Computed values

r2SCAN+rVV10 gives the (107) LiCa₇Lu₂BiS₄F₁₆ surface (I4mm) a specific surface energy of 0.8 J/m2.
r2SCAN+rVV10 gives the (101̄0) NbMo₂Tc₃ surface (P3̄m1) a specific surface energy of 3.2 J/m2.
r²SCAN gives the (001) PbSc₂Te₄ surface (Pnma) a specific surface energy of 0.4 J/m2.
r²SCAN predicts that the (110) surface of Fe3Pt (Immm) has a specific surface energy of 2.2 J/m2.
r²SCAN gives the (011̄8) Ti₄GeB₄N surface (R3m) a specific surface energy of 2.4 J/m2.
r2SCAN+rVV10 gives the (010) oxygen difluoride surface (Aea2) a specific surface energy of 0.1 J/m2.
r²SCAN predicts that the (0001) surface of Li2Cu5S5 (R3m) has a specific surface energy of 0.3 J/m2.
PBEsol gives the (101̄4) LiYSi surface (P6₃/mmc) a specific surface energy of 1.1 J/m2.
r²SCAN predicts that the (331) pyrochlore samarium zirconate surface has a specific surface energy of 1.3 J/m2.
r²SCAN gives the (201) NdCrOSe₂ surface (C2/m) a specific surface energy of 0.7 J/m2.
r²SCAN gives the (103) LiZr₃TaN₆ surface (Fdd2) a specific surface energy of 1.2 J/m2.
r2SCAN+rVV10 predicts that the (0001) LiLuMg₁₂Se₁₃S surface (P3m1) (remark: may be polar) has a specific surface energy of 0.4 J/m2.